DFT results

## CaAs₂ (calcium arsenide) (Pna2₁, no. 33), (100) surface plane
r2SCAN results
surface energy γ: 0.35 J/m2